Calculated properties

| compound | space group | system | functional | remark | surface energy [J/m²] | experiment |
|---|---|---|---|---|---|---|
| TiGeCSi | P3m1 | (11-20) facet, 7.3 Å film | PBEsol | - | 0.99 | - |
| Al | - | (111) facet, 21.0 Å film | PBE | - | 0.86 | Al (fcc, Fm-3m): mean surface energy = 1.14 J/m² |
| Hf2MgN3I | P4/mmm | (110) facet, 9.0 Å film | LDA | doubtful: it includes the strain energy of another functional's geometry | 1.10 | - |
| AlCu3 | P21/m | (010) facet, 6.7 Å film | PBEsol | - | 1.72 | - |